## HfO2 doped with 12.5% Ta (cation-site basis) in the polar orthorhombic Pca2_1 phase, with 3.12% cation vacancies (cation-site basis) as charge compensation, stress-free, one quasi-random Hf27Ta4O64 cell, lowest unconstrained path found for polarization reversal in 32 formula units
r2SCAN+rVV10 results
V/N_cation at the transition state: 32.99 Å³
computed band gap (at the transition state): 4.02 eV

## antipolar o-HfO2 (Pbca) with 18.8% La cation substitution compensated by 4.69% vacancies on the O sublattice, stress-free, one quasi-random Hf26La6O61 cell
r2SCAN+rVV10 results
remark: the antipolar phase is strongly distorted
volume per cation: 34.95 Å³

## Be-Hf co-doped wurtzite GaN with 25% Be and 25% Hf on the cation sites, stress-free, one quasi-random Ga24Be12Hf12N48 cell
r2SCAN+rVV10 results
volume per cation: 22.44 Å³
ratio of lattice constants c/a: 1.546
u_avg (wurtzite internal parameter): 0.3967

## tetragonal (P42/nmc) HfO2 with Ca on 3.12% of the cation sites and compensating vacancies on 1.56% of the O sites, clamped to the polar phase's (001) plane at -2% biaxial strain, in its own lowest orientation, one quasi-random Hf31CaO63 cell
r2SCAN+rVV10 results
volume per cation: 32.19 Å³
σ_∥ (mean in-plane stress, tensile positive): -8.9 GPa

## antipolar o-Hf0.5Zr0.5O2 (Pbca) with 6.25% Co cation substitution compensated by 3.12% vacancies on the O sublattice, stress-free, one quasi-random Hf15Zr15Co2O62 cell
r2SCAN+rVV10 results
volume per cation: 33.22 Å³
net cell spin moment with initial moments aligned parallel: 6 μB

## AlN (wurtzite), Lu content 16.7% of cation sites, (0001) film at -1% biaxial strain, one quasi-random Al40Lu8N48 cell
r2SCAN+rVV10 results
volume per cation: 22.21 Å³
ratio of lattice constants c/a: 1.603
u_avg (wurtzite internal parameter): 0.3828
σ_∥ (mean in-plane stress, tensile positive): -3.9 GPa

## polar orthorhombic (Pca21) ZrO2 with Ce on 6.25% of the cation sites, (111) film at +3% biaxial strain, one quasi-random Zr30Ce2O64 cell, uniform polarization reversal through the tetragonal structure
r2SCAN+rVV10 results
remark: the tetragonal structure is distorted
V/N_cation at the transition state: 35.41 Å³
computed band gap (at the transition state): 2.42 eV

## HfO2 in the polar orthorhombic Pca2_1 structure with Gd replacing 12.5% and Ti replacing 6.25% of the cations, charge-balanced by vacancies on 3.12% of the O sites, stress-free, one quasi-random Hf26Gd4Ti2O62 cell, lowest unconstrained path found for polarization reversal in 32 formula units
r2SCAN+rVV10 results
remark: the polar phase is strongly distorted; 4f levels left out
V/N_cation at the transition state: 34.01 Å³
computed band gap (at the transition state): 3.39 eV

## antipolar orthorhombic (Pbca) ZrO2 with Al on 6.25% of the cation sites and compensating vacancies on 1.56% of the O sites, clamped to the polar phase's (001) plane at -2% biaxial strain, in its own lowest orientation, one quasi-random Zr30Al2O63 cell
r2SCAN+rVV10 results
volume per cation: 33.35 Å³
σ_∥ (mean in-plane stress, tensile positive): 0.3 GPa

## AlN (wurtzite), Sc content 8.33% of cation sites, (0001) film at +1% biaxial strain, one quasi-random Al44Sc4N48 cell
r2SCAN+rVV10 results
volume per cation: 21.58 Å³
ratio of lattice constants c/a: 1.560
u_avg (wurtzite internal parameter): 0.3876
σ_∥ (mean in-plane stress, tensile positive): 4.1 GPa

## wurtzite-structure Al0.75Sc0.25N with 6.25% cation-site occupancy by zirconium and 2.08% charge-compensating metal-site vacancies, (0001) film at +3% biaxial strain, one quasi-random Al32Sc12Zr3N48 cell
r2SCAN+rVV10 results
volume per cation: 23.33 Å³
ratio of lattice constants c/a: 1.403
u_avg (wurtzite internal parameter): 0.4235
σ_∥ (mean in-plane stress, tensile positive): 7.8 GPa

## Pbca Hf0.5Zr0.5O2 doped with Mo on 12.5% of cation sites, charge-compensated by vacancies on 6.25% of cation sites, stress-free, one quasi-random Zr14Hf12Mo4O64 cell
r2SCAN+rVV10 results
volume per cation: 32.89 Å³

## AlN (wurtzite), Cr content 8.33% of cation sites, stress-free, one quasi-random Al44Cr4N48 cell, uniform polarization reversal through the layered hexagonal structure
r2SCAN+rVV10 results
remark: an electronic state is unsure
V/N_cation at the transition state: 19.84 Å³
transition-state c/a ratio: 1.307
computed band gap (at the transition state): 0.92 eV

## Pca2₁ Hf0.5Zr0.5O2 with 6.25% Ga on cation sites, compensated by vacancies on 1.56% of O sites, (001) film at -2% biaxial strain, one quasi-random Hf15Zr15Ga2O63 cell
r2SCAN+rVV10 results
volume per cation: 32.43 Å³
average polar distortion amplitude per anion, measured from the fluorite positions: 0.262 angstrom
σ_∥ (mean in-plane stress, tensile positive): -9.5 GPa

## polar orthorhombic (Pca21) Hf0.5Zr0.5O2 with Y on 6.25% of the cation sites, Ti on 3.12% of the cation sites and compensating vacancies on 1.56% of the O sites, stress-free, one quasi-random Zr15Hf14Y2TiO63 cell
r2SCAN+rVV10 results
volume per cation: 33.79 Å³
average polar distortion amplitude per anion, measured from the fluorite positions: 0.264 angstrom

## Zn-Si codoped zincblende Al0.75Sc0.25N with 8.33% and 8.33% of the cations replaced, respectively, stress-free, one quasi-random Al28Sc12Si4Zn4N48 cell
r2SCAN+rVV10 results
volume per cation: 22.61 Å³

## Pca2₁ Hf0.5Zr0.5O2 with 6.25% Gd on cation sites, compensated by vacancies on 1.56% of O sites, clamped to the polar phase's (111) plane at -3% biaxial strain, in its own lowest orientation, one quasi-random Hf15Zr15Gd2O63 cell
r2SCAN+rVV10 results
volume per cation: 32.90 Å³
σ_∥ (mean in-plane stress, tensile positive): -12.2 GPa

## ZrO2 (Pca2₁), (001) film at -1% biaxial strain
r2SCAN+rVV10 results
volume per cation: 33.44 Å³
average polar distortion amplitude per anion, measured from the fluorite positions: 0.298 angstrom
σ_∥ (mean in-plane stress, tensile positive): -4.8 GPa

## polar orthorhombic (Pca21) Hf0.5Zr0.5O2 with Sr on 6.25% of the cation sites and compensating vacancies on 3.12% of the O sites, (111) film at 0% biaxial strain, one quasi-random Hf15Zr15Sr2O62 cell
r2SCAN+rVV10 results
volume per cation: 34.01 Å³
average polar distortion amplitude per anion, measured from the fluorite positions: 0.277 angstrom
σ_∥ (mean in-plane stress, tensile positive): 0.0 GPa

## wurtzite AlN with Sc on 25% of the cation sites, (0001) film at -2% biaxial strain, one quasi-random Al36Sc12N48 cell
r2SCAN+rVV10 results
volume per cation: 21.97 Å³
ratio of lattice constants c/a: 1.615
u_avg (wurtzite internal parameter): 0.3822
σ_∥ (mean in-plane stress, tensile positive): -7.5 GPa

## polar Pca2₁ phase of HfO2 with 6.25 cat.% V and N on 3.12% of anion sites, stress-free, one quasi-random Hf30V2O62N2 cell, uniform polarization reversal with oxygen crossing the cation planes, through Pbcm
r2SCAN+rVV10 results
V/N_cation at the transition state: 32.09 Å³
computed band gap (at the transition state): 2.52 eV

## wurtzite GaN with charge-compensating vacancies on 2.08% of cation sites and 2.08% of N sites, stress-free, Ga47N47 cell, lowest unconstrained path found for polarization reversal in 48 formula units
r2SCAN+rVV10 results
V/N_cation at the transition state: 23.34 Å³
transition-state c/a ratio: 1.647
computed band gap (at the transition state): 1.08 eV

## polar orthorhombic (Pca21) Hf0.5Zr0.5O2 with Ge on 6.25% of the cation sites, clamped to the polar phase's (111) plane at +1% biaxial strain, in its own lowest orientation, one quasi-random Hf15Zr15Ge2O64 cell
r2SCAN+rVV10 results
volume per cation: 33.76 Å³
σ_∥ (mean in-plane stress, tensile positive): 2.5 GPa

## monoclinic (P21/c) HfO2 with Al on 6.25% of the cation sites and compensating vacancies on 1.56% of the O sites, clamped to the polar phase's (001) plane at +2% biaxial strain, in its own lowest orientation, one quasi-random Hf30Al2O63 cell
r2SCAN+rVV10 results
volume per cation: 34.16 Å³
σ_∥ (mean in-plane stress, tensile positive): 0.5 GPa